{"formula": "zinc-blende SiGe", "sg": "F-43m", "case": "+2.25% uniaxial strain along [110]", "xc": "DFT (r2SCAN)", "energy difference ΔE with respect to the unstrained lattice [meV per atom]": 5.133, "applied uniaxial stress (σ > 0 for tension) [GPa]": 3.384}
{"formula": "B1 zinc oxide", "case": "+0.5% uniaxial strain along [001]", "xc": "DFT (r2SCAN)", "energy difference ΔE with respect to the unstrained lattice [meV per atom]": 0.106, "applied uniaxial stress (σ > 0 for tension) [GPa]": 0.694}
{"formula": "L12 TiPt3", "sg": "Pm-3m, no. 221", "case": "+2% uniaxial strain along [111]", "xc": "PET-OMat-S (machine-learned potential)", "energy difference ΔE with respect to the unstrained lattice [meV per atom]": 6.034, "applied uniaxial stress (σ > 0 for tension) [GPa]": 6.207}
{"formula": "MnPd2Pb", "sg": "Fm-3m", "case": "-1.2% biaxial strain in the (001) plane", "xc": "PET-OMat-S (machine-learned potential)", "energy difference ΔE with respect to the unstrained lattice [meV per atom]": 0.165, "average of the two in-plane principal stresses (tension taken as positive) [GPa]": -0.147}
{"formula": "TiGeO4", "sg": "I-4m2, no. 119", "case": "-2.4% biaxial strain in the (110) plane", "xc": "rigid-ion Morse (force field)", "energy difference ΔE with respect to the unstrained lattice [meV per atom]": 14.41, "average of the two in-plane principal stresses (tension taken as positive) [GPa]": -9.146}
{"formula": "GaAl2PAs2", "sg": "P3m1", "case": "+1.2% biaxial strain in the (0001) plane", "xc": "DFT (r2SCAN)", "energy difference ΔE with respect to the unstrained lattice [meV per atom]": 3.485, "average of the two in-plane principal stresses (tension taken as positive) [GPa]": 2.111}
{"formula": "K2AgSbO4", "sg": "I-4, no. 82", "case": "+1% biaxial strain in the (001) plane", "xc": "r2SCAN+SOC", "energy difference ΔE with respect to the unstrained lattice [meV per atom]": 0.847, "average of the two in-plane principal stresses (tension taken as positive) [GPa]": 0.763}
{"formula": "Ti2CuPd5", "sg": "I4/mmm, no. 139", "case": "-3.6% biaxial strain in the (001) plane", "xc": "EAM (force field)", "energy difference ΔE with respect to the unstrained lattice [meV per atom]": 16.08, "average of the two in-plane principal stresses (tension taken as positive) [GPa]": -5.258}
{"formula": "Hf2ZrGa3", "sg": "Cmmm", "case": "+1.5% biaxial strain in the (001) plane", "xc": "MACE-MPA-0 (machine-learned potential)", "energy difference ΔE with respect to the unstrained lattice [meV per atom]": 3.733, "average of the two in-plane principal stresses (tension taken as positive) [GPa]": 2.102}
{"formula": "BaAl2O4", "sg": "Ama2", "case": "-1% biaxial strain in the (001) plane", "xc": "MACE-MPA-0 (machine-learned potential)", "energy difference ΔE with respect to the unstrained lattice [meV per atom]": 1.764, "average of the two in-plane principal stresses (tension taken as positive) [GPa]": -1.864}
{"formula": "chalcopyrite copper gallium diselenide", "case": "+0.75% biaxial strain in the (110) plane", "xc": "DFT (r2SCAN)", "energy difference ΔE with respect to the unstrained lattice [meV per atom]": 1.009, "average of the two in-plane principal stresses (tension taken as positive) [GPa]": 0.982}
{"formula": "PbNb2O6", "sg": "C2/m", "case": "+1.5% biaxial strain in the (001) plane", "xc": "r2SCAN+rVV10", "energy difference ΔE with respect to the unstrained lattice [meV per atom]": 3.930, "average of the two in-plane principal stresses (tension taken as positive) [GPa]": 2.857}
{"formula": "Cu2Co2PtNi", "sg": "P4/mmm, no. 123", "case": "+1% biaxial strain in the (001) plane", "xc": "SevenNet-l3i5 (machine-learned potential)", "energy difference ΔE with respect to the unstrained lattice [meV per atom]": 1.073, "average of the two in-plane principal stresses (tension taken as positive) [GPa]": 1.403}
{"formula": "zinc-blende cadmium sulfide", "case": "+2% uniaxial strain along [110], other dimensions held", "xc": "DFT-PBEsol", "energy difference ΔE with respect to the unstrained lattice [meV per atom]": 2.717, "applied uniaxial stress (σ > 0 for tension) [GPa]": 1.774}
{"formula": "tin(II) iodide", "sg": "P3m1, no. 156", "case": "+2.25% shear strain between [0001] and [1-100]", "xc": "r2SCAN+rVV10", "energy difference ΔE with respect to the unstrained lattice [meV per atom]": 0.426, "shearing stress (τ) [GPa]": 0.149}
{"formula": "Ga2AlAs3", "sg": "P3m1, no. 156", "case": "+3.6% biaxial strain in the (0001) plane", "xc": "DFT (r2SCAN)", "energy difference ΔE with respect to the unstrained lattice [meV per atom]": 29.99, "average of the two in-plane principal stresses (tension taken as positive) [GPa]": 5.472}